Calculations on the reaction SiMe2(C2H4CF3)(NMe2) → SiMe2(C2H4CF3)* + NMe2* (SiMe2(C2H4CF3)(NMe2) = (dimethylamino)dimethyl(3,3,3-trifluoropropyl)silane) on OH-terminated amorphous HfO2 (6.7 OH nm⁻²) (1.19 nm² surface unit cell, gas-phase pressure of 10 Pa) with transition-state theory on HSE06-D3(BJ)//r²SCAN+rVV10 (remark: r2SCAN+rVV10 missed its lab check on sticking probabilities; one patch of a glass that a learned potential made; other bonds change too; the product can fall back, so it assumes a further step that takes 1 s; the saddle covers only part of the step; with estimated vibrations) yield a log10 of the net rate per site in s⁻¹, ignoring competing reactions (150 °C) of -10.2, a log10 of the net rate per site in s⁻¹, ignoring competing reactions (250 °C) of -11.4, a log10 of the net rate per site in s⁻¹, ignoring competing reactions (350 °C) of -12.3 and a log10 of the net rate per site in s⁻¹, ignoring competing reactions (450 °C) of -13.0. With transition-state theory on r²SCAN+rVV10, we obtain for RuO4 adsorbed on a full inhibitor layer of octylphosphonic acid (bound by OctPO3H2 → PC8H18O3* + ½ H2; 5.7 per nm²), less one molecule per cell, on bare Ru(0001) (1.57 nm² cell) (remark: not checked against measurements; the adsorbed precursor is ionized, so this holds only at about one per cell; the reference layer relaxed to a lower form; with estimated vibrations) a Arrhenius activation energy of molecular desorption (250 °C) of 1.30 eV, a log10 of the prefactor of molecular desorption in s⁻¹ (250 °C) of 15.4, a log10 of the rate constant of molecular desorption in s⁻¹ (150 °C) of -0.1, a log10 of the rate constant of molecular desorption in s⁻¹ (250 °C) of 2.9 and a log10 of the rate constant of molecular desorption in s⁻¹ (350 °C) of 4.9. With rev-vdW-DF2//r²SCAN+rVV10, we obtain for HfCl4 adsorbed on a full inhibitor layer of benzoic acid (bound by PhCOOH + OH* → C7H5O2* + H2O; 3.4 per nm²), less one molecule per cell, on OH-terminated amorphous SiO2 (4.1 OH nm⁻²) (1.45 nm² supercell) (remark: not checked against measurements; one patch of a glass that a learned potential made; the slab has a lower form) a molecular adsorption energy (negative if bound) of -1.36 eV. With transition-state theory on optB88-vdW//r²SCAN+rVV10, we obtain for the reaction C3H7Cl2Si* + H2 → C3H8Cl2Si + H* at a full inhibitor layer of trichloro(propyl)silane (bound by Si(nPr)Cl3 → SiC3H7Cl2* + Cl*; 1.7 per nm²) on clean (100)-oriented TiN surface (1.78 nm² surface unit cell, gas-phase pressure of 10 Pa) (remark: r2SCAN+rVV10 missed its lab check on layers' densities and losses) a Arrhenius activation energy of the reaction from the adsorbed state (250 °C) of 1.26 eV, a log10 of the rate constant of the reaction from the adsorbed state in s⁻¹ (250 °C) of 0.1, a log10 of the reverse rate constant in s⁻¹ (250 °C) of 8.5, a Arrhenius activation energy of desorption of the gaseous product (250 °C) of 1.46 eV, a log10 of the rate constant of desorption of the gaseous product in s⁻¹ (250 °C) of 3.6 and a log10 of the reaction probability per collision (250 °C) of -17.7. With rev-vdW-DF2//r²SCAN+rVV10, we obtain for the reaction [C8H17S]* + HfCl4 → Cl* + [C8H17S]HfCl3* at a full inhibitor layer of 1-octanethiol (bound by OctSH → C8H17S* + ½ H2; 6.1 per nm²), less one molecule per cell, on clean tungsten (110) surface (1.48 nm² supercell) (remark: not checked against measurements) a reaction energy (from the separated reactants to the adsorbed products) of 0.18 eV and a reaction energy (from the separated reactants to the separated products) of 2.37 eV. Calculations on the reaction Co(CO)3(NO) → Co(CO)2(NO)* + CO* at a full inhibitor layer of butanethiol (bound by BuSH → C4H9S* + ½ H2; 6.1 per nm²) on clean copper (111) surface (1.48 nm² surface unit cell, gas-phase pressure of 10 Pa) with transition-state theory on optB88-vdW//r²SCAN+rVV10 (remark: not checked against measurements; from a constrained structure, not a true saddle; the inhibitors move aside, over an unknown barrier; with estimated vibrations) yield a log10 of the rate constant of the reaction from the adsorbed state in s⁻¹ (250 °C) of -25.2. Calculations on the reaction Ru(chd)(CO)2* + H2 → Ru(chd)(CO)2(H2) (which leaves the surface) on β-Si3N4(0001) with 6.0 OH and 6.0 NH per nm², carrying the product of Ru(chd)(CO)3 → Ru(chd)(CO)2* + CO (1.50 nm² surface unit cell, gas-phase pressure of 10 Pa) with transition-state theory on rev-vdW-DF2//r²SCAN+rVV10 (remark: not checked against measurements; the reference surface relaxed to a lower form; the slab has a lower form) yield a Arrhenius activation energy of the reaction from the adsorbed state (250 °C) of 0.43 eV, a log10 of the rate constant of the reaction from the adsorbed state in s⁻¹ (250 °C) of 8.2, a log10 of the reverse rate constant in s⁻¹ (250 °C) of 8.8 and a log10 of the reaction probability per collision (250 °C) of -4.9.